First-principles data

## Si grain boundary diffusion along the Σ9 (221)[1-10] symmetric tilt boundary in fcc Ir
RPBE results
remark: the same calculation in r2SCAN missed its lab check
segregation energy from its most stable site in bulk Ir (negative if bound): -0.67 eV